SiO2 on Si(001) (model 2), Si dangling bond (backed by three Si, a centre of the Pb family) near the interface, 1.1 Å into the Si from interface 1
functional: hybrid DFT (HSE06)
remark: one site in one model; this method failed its lab check
effective Hubbard correlation energy U of the defect at charge 0: 1.07 eV

the gas-phase dissociative electron attachment e⁻ + GeHBr3 → GeBr3⁻ + H
functional: CCSD(T)//ωB97X-D3(BJ)
remark: not checked against measurements
0 K thermochemical limit for the reaction: -0.63 eV

clean W(110) surface after uptake of 1.2 F atoms/nm², removal of one surface atom as W(g), 0.85 nm² cell
functional: rev-vdW-DF2//r2SCAN+rVV10
remark: not checked against measurements; an upper bound
lowest removal energy found among the sites, with any ligands supplied by the surface: 9.96 eV

cubic ordered In0.75Al0.25As in P-43m, #215, H_i, an ordered alloy, with the pure elements as reservoirs
functional: rev-vdW-DF2 with HSE06 band edges
remark: a lower state may be missing; not checked against measurements
formation energy for EF in the middle of the band gap: 0.98 eV
equilibrium charge state for a mid-gap Fermi level: 1 e

a-InGaZnO4 (low density, 4.75 g/cc), In atom (bonded to 5 O; 3.65 Å from the defect) at interstitial H (charge -1; as a hydroxyl; nearest metals Ga at 2.4 Å, Ga at 2.5 Å, Zn at 2.5 Å, Zn at 3.2 Å and In at 3.4 Å)
functional: DFT (r2SCAN)
remark: not checked against measurements; a learned potential made the glass; metals trap two of the electrons, and in HSE06 such forms are almost never as stable as charge +1; includes a lasting rearrangement of the glass; without the cell's charged background, about 0.2 eV higher per unit of positive charge; with the core hole its sign may differ
initial-state In 1s core-level binding energy shift relative to the In average in the defect-free film: 0.23 eV
In 1s binding energy shift without final-state effects, relative to the same atom in the absence of the defect: 0.13 eV

gaseous AlMeBr, name: bromo(methyl)aluminium
functional: ωB97X-D3(BJ)
zero-point energy correction: 0.989 eV
lowest harmonic vibrational frequency: 89 cm-1
highest harmonic frequency ω_max: 3156 cm-1

tetragonal moly disilicide in I4/mmm, #139, C11b structure, in biaxial tension in (110), equal strains in the plane, free along its normal
functional: DFT (PBEsol)
remark: not checked against measurements; in r2SCAN an instability sets in before the peak
theoretical biaxial strength at the first true-stress peak: 34.5 GPa
biaxial ε_eng at σ_peak: 14 %

the gas-phase reaction NH3 + SiH(NH2)3 → H2 + Si(NH2)4, second reactant: a molecular model of a hydride on nitride; surface modeled: silicon nitride
functional: transition-state theory with Eckart tunneling on PBE0-D3(BJ)//ωB97X-D3(BJ)
remark: not checked against measurements
log10 of the high-pressure-limit rate constant (cm³ molecule⁻¹ s⁻¹) at 100 °C: -31.4
log10 of the high-pressure-limit rate constant (cm³ molecule⁻¹ s⁻¹) at 200 °C: -27.9
log10 of the high-pressure-limit rate constant (cm³ molecule⁻¹ s⁻¹) at 300 °C: -25.5
log10 of the high-pressure-limit rate constant (cm³ molecule⁻¹ s⁻¹) at 400 °C: -23.8

nonpolar orthorhombic Pbcn HfO2 co-doped with 12.5% La on the cation sublattice and 6.25% F on the anion sublattice, stress-free, one quasi-random Hf28La4O60F4 cell
functional: DFT (r2SCAN)
remark: not checked against measurements
energy relative to the polar orthorhombic Pca2_1 phase: 2.9 meV per formula unit

reaction MoCp(CO)2(NO)* → MoCp(CO)(NO)* + CO* on Mo(110) precovered with 11.4 O per nm², 1.75 nm² cell
functional: harmonic transition-state theory on optB88-vdW//rev-vdW-DF2
remark: the same calculation in rev-vdW-DF2 missed its lab check on clean surfaces' barriers; the layer has a lower arrangement that the search missed; the barrier may be too high, as the path starts above the reactants' lowest state; the layer rearranges into a higher form than its reference, and a lower one may exist
log10 of the reactive uptake coefficient at 300 °C, excluding site blocking by the layer: 0.0

NiCl2(10-14), reaction Ni(dmae)2* → Ni vacancy + Ni(dmae)2(g) (dmae = 2-dimethylaminoethoxide) at a top Ni atom (originally bonded to 5 Cl), 1.44 nm² cell
functional: rev-vdW-DF2//r2SCAN+rVV10
remark: not checked against measurements; another spin state is close in energy
etch product desorption energy: 2.92 eV

baddeleyite-type hafnium(IV) oxide, H_i–Al_Hf center, charge -2, atom: Hf with 7 O at 2.07 to 2.32 Å and 1 H at 2.12 Å, 2.1 Å from the defect
functional: PBEsol ΔSCF on r2SCAN geometries
remark: such values missed their lab check, which had only other elements; the frozen core may make Hf's shifts 10 to 20% too large
Hf 4f core-level shift relative to the perfect crystal: -0.67 eV